Computed values

Compound & Theory & Remark & Result \\
\hline
reaction MoH2(Cp)* → MoH(Cp)* + H* on Si-terminated Mo3Si(110) & RPBE//rev-vdW-DF2 & - & transition-state energy relative to the adsorbed reactant 0.14 eV \\
reaction Mo((CH3)3CN)(NH)* → Mo((CH3)3CN)* + NH* on Mo/N-terminated β-Mo2N(001) & r2SCAN+rVV10//rev-vdW-DF2 & the same calculation in rev-vdW-DF2 missed its lab check; the program warned about an electronic state & transition-state energy relative to the adsorbed reactant 1.59 eV \\
dissociation of adsorbed SiBr$_{2}$I into SiBr$_{2}$* and I* on Si-terminated t-MoSi$_{2}$(112) (tetragonal) & rev-vdW-DF2 & this method missed its lab check; the saddle is mainly another motion than the bond's breaking & transition-state energy relative to the adsorbed reactant 0.03 eV \\
Al(N(CH$_{3}$)$_{2}$)* → Al* + N(CH$_{3}$)$_{2}$* on the Mo(111) surface & rev-vdW-DF2 & this method missed its lab check & transition-state energy relative to the adsorbed reactant 0.41 eV \\
decomposition of surface-bound CH$_{3}$OH to surface-bound CH$_{2}$OH and hydrogen adatom on Ir(211) & optB88-vdW//rev-vdW-DF2 & the same calculation in rev-vdW-DF2 missed its lab check & transition-state energy relative to the adsorbed reactant 0.56 eV; E$_{TS}$ relative to the gas-phase reactant -0.37 eV \\
the reaction Ti(CH3CH(CH3)O)(CH3C(CH3)O)* → Ti(CH3CH(CH3)O)* + CH3C(CH3)O* on Si-terminated C49-TiSi2(021) (axes a < c < b) & RPBE//rev-vdW-DF2 & the surface itself rearranges & transition-state energy relative to the adsorbed reactant 0.97 eV \\
CH$_{3}$NH* → CH$_{3}$* + NH* on Ru(0001) & rev-vdW-DF2 & this method missed its lab check & transition-state energy relative to the adsorbed reactant 1.28 eV \\
formation of adsorbed Cp and H from adsorbed cyclopentadiene on the CoSi$_{2}$(111) slab terminated by silicon & r2SCAN+rVV10//rev-vdW-DF2 & the same calculation in rev-vdW-DF2 missed its lab check & transition-state energy relative to the adsorbed reactant 1.16 eV; E$_{TS}$ relative to the gas-phase reactant -0.24 eV \\
reaction Al(CH3CH(CH2)CH3)2* → Al(CH3CH(CH2)CH3)* + CH3CH(CH2)CH3* on Al-terminated Al3Ta(110) & RPBE//rev-vdW-DF2 & only an estimate, as no saddle converged; the top lies below the separated reactants or products & transition-state energy relative to the adsorbed reactant -0.08 eV \\
the reaction CH3N(CH)CH2* → CH3NCH* + CH2* on Cu(111) & r2SCAN+rVV10//rev-vdW-DF2 & the same calculation in rev-vdW-DF2 missed its lab check & transition-state energy relative to the adsorbed reactant 1.26 eV \\
CH$_{2}$NH$_{2}$(ads) → CH$_{2}$NH(ads) + H(ads) on Al-terminated θ-phase CuAl$_{2}$(001) & r2SCAN+rVV10//rev-vdW-DF2 & the same calculation in rev-vdW-DF2 missed its lab check & transition-state energy relative to the adsorbed reactant 0.95 eV \\
the reaction Al(N(CH3)2)F* → AlF* + N(CH3)2* on Al/Co-terminated CoAl(110) & r2SCAN+rVV10//rev-vdW-DF2 & the same calculation in rev-vdW-DF2 missed its lab check; the slab's lower magnetic state isn't used & transition-state energy relative to the adsorbed reactant 0.36 eV \\
reaction cyclo[C(CF3)CHC(CF3)OSiHO]* → SiHOC(CF3)(CHC(CF3)(O))* on Rh(111) & r2SCAN+rVV10//rev-vdW-DF2 & the same calculation in rev-vdW-DF2 missed its lab check; the slab's lower magnetic state isn't used & transition-state energy relative to the adsorbed reactant 0.52 eV \\
the reaction CH3NCH2CH* → CH3N* + CH2CH* on Ni/Si-terminated NiSi(111) & rev-vdW-DF2 & this method missed its lab check & transition-state energy relative to the adsorbed reactant 1.33 eV \\
Cl transfer from adsorbed cyclo[CH(SiCl$_{3}$)CHCHCHCH] to the Si-terminated PtSi(011) surface (indexed with b < a < c) to form adsorbed cyclo[CH(SiCl$_{2}$)CHCHCHCH] & r2SCAN+rVV10//rev-vdW-DF2 & the same calculation in rev-vdW-DF2 missed its lab check & transition-state energy relative to the adsorbed reactant 1.12 eV; E$_{TS}$ relative to the gas-phase reactant -1.40 eV \\
Al(CH$_{3}$)$_{2}$* → Al(CH$_{3}$)* + CH$_{3}$* on Ni(111) & RPBE//rev-vdW-DF2 & - & transition-state energy relative to the adsorbed reactant 0.05 eV \\
C–H bond cleavage in adsorbed cyclopentadienyl to give cyclo[CCHCHCHCH]* + H* on N/Ti-terminated TiN(100) & r2SCAN+rVV10//rev-vdW-DF2 & the same calculation in rev-vdW-DF2 missed its lab check & transition-state energy relative to the adsorbed reactant 2.15 eV \\
the reaction cyclo[CH(SiCl2)CHCHCHCH]* → (Cp)* + SiCl2* on Si-terminated MnP-type RhSi(011) (axes b < a < c) & RPBE//rev-vdW-DF2 & - & transition-state energy relative to the adsorbed reactant 0.81 eV \\
AlBrI$_{3}$* -> AlI$_{3}$* + Br* on γ-TiAl(110) with Al termination & RPBE//rev-vdW-DF2 & a reactant or product has no intact minimum & transition-state energy relative to the adsorbed reactant 0.42 eV \\
*SiH$_{3}$I → *SiH$_{2}$I + *H on NiSi$_{2}$(111) (Si-terminated) & r2SCAN+rVV10//rev-vdW-DF2 & the same calculation in rev-vdW-DF2 missed its lab check & transition-state energy relative to the adsorbed reactant 0.53 eV; E$_{TS}$ relative to the gas-phase reactant 0.15 eV \\
SiCl$_{2}$F* -> SiClF* + Cl* on IrSi(011) with Si termination, in the b < a < c setting & optB88-vdW//rev-vdW-DF2 & the same calculation in rev-vdW-DF2 missed its lab check & transition-state energy relative to the adsorbed reactant 0.02 eV \\
dissociation of adsorbed Co(PF$_{3}$) into Co* and PF$_{3}$* on Co/Si-terminated CoSi(100) & rev-vdW-DF2 & this method missed its lab check & transition-state energy relative to the adsorbed reactant 0.45 eV \\
the reaction AlH(CH2CHCH2)* → Al(CH2CHCH2)* + H* on Al/Ir-terminated IrAl(110) & rev-vdW-DF2 & this method missed its lab check & transition-state energy relative to the adsorbed reactant 0.16 eV \\
surface reaction cyclo[CH$_{2}$CH$_{2}$CH$_{2}$CH$_{2}$CH]* → cyclo[CH$_{2}$CH$_{2}$CH$_{2}$CHCH]* + H* over the Si-terminated (10-12) plane of TaSi$_{2}$ & RPBE//rev-vdW-DF2 & - & transition-state energy relative to the adsorbed reactant 1.17 eV \\